Computed values

1. Ag2SrGeF8 (No. 10): r²SCAN average Bader charge of Ag 0.80 e, average Bader charge of Sr 1.75 e, average Bader charge of Ge 2.79 e, average Bader charge of F -0.77 e
2. TaZr2Mg (No. 47): r²SCAN average Bader charge of Zr 0.31 e, average Bader charge of Ta -1.34 e